First-principles data

Compound; Symmetry; Functional; Orbital-resolved DOS at E_F for Ta 5d (eV⁻¹ per Ta atom); Orbital-resolved DOS at E_F for V 3d (eV⁻¹ per V atom); Orbital-resolved DOS at E_F for W 5d (eV⁻¹ per W atom); Orbital-resolved DOS at E_F for Mo 4d (eV⁻¹ per Mo atom)
cubic TaVWMo; F-43m; DFT (r2SCAN); 0.72; 1.24; 0.44; 0.46